{"compound": "KLiCN2", "space_group": "P2/c", "method": "r²SCAN", "mean electron mass [electron masses]": 0.95}
{"compound": "tetragonal KLiTl2Cl8", "space_group": "I-4, No. 82", "method": "r2SCAN+rVV10", "mean electron mass [electron masses]": 0.59}
{"compound": "Be5Te3Se2", "space_group": "I-4m2", "method": "r²SCAN", "mean electron mass [electron masses]": 0.44}
{"compound": "orthorhombic AgCrSnSe3", "space_group": "Cmcm, No. 63", "method": "r²SCAN", "mean electron mass [electron masses]": 2.00}
{"compound": "triclinic SrHf7O15", "space_group": "P-1, No. 2", "method": "r²SCAN", "mean electron mass [electron masses]": 25.00}
{"compound": "rhombohedral ScTaV2O6", "space_group": "R3, No. 146", "method": "r2SCAN+U", "mean electron mass [electron masses]": 2.70}
{"compound": "monoclinic KAgMnCl4", "space_group": "P21/m, No. 11", "method": "r2SCAN+U+rVV10", "mean electron mass [electron masses]": 0.48}
{"compound": "trigonal LaMnCrO6", "space_group": "P-31c, No. 163", "method": "r2SCAN+U", "mean electron mass [electron masses]": 2.60}
{"compound": "monoclinic Ge2SeS", "space_group": "P21/m, No. 11", "method": "r2SCAN+rVV10", "mean electron mass [electron masses]": 0.39}
{"compound": "Ca3Ge(SO4)2(OH)6·3H2O", "space_group": "P63/mmc", "method": "r²SCAN", "mean electron mass [electron masses]": 0.55}
{"compound": "nitratine (NaNO3)", "space_group": "R-3c", "method": "r²SCAN", "mean electron mass [electron masses]": 2.60}
{"compound": "rhombohedral Na4Sm3TmS8", "space_group": "R-3m, No. 166", "method": "r²SCAN", "mean electron mass [electron masses]": 0.65}
{"compound": "orthorhombic Cs2MgZnAs2", "space_group": "Ibam, No. 72", "method": "r2SCAN+rVV10", "mean electron mass [electron masses]": 0.35}
{"compound": "orthorhombic CsH3", "space_group": "Cmcm, No. 63", "method": "r²SCAN", "mean electron mass [electron masses]": 0.73}
{"compound": "Cs3HSe2O8 phase III", "method": "r²SCAN", "mean electron mass [electron masses]": 0.58}
{"compound": "Li2SmSbS4", "space_group": "P2/m", "method": "r²SCAN", "mean electron mass [electron masses]": 0.46}